Calculated properties

| Compound | Case | Functional | Remark | Segregation energy from its most stable site in bulk Ir (negative if bound) (most stable site) [eV] |
|---|---|---|---|---|
| chlorine impurity at the Σ5 (310)[001] symmetric tilt boundary in fcc iridium | solute coverage of 1.07 nm⁻² | RPBE | the same calculation in r2SCAN missed its lab check | -2.13 |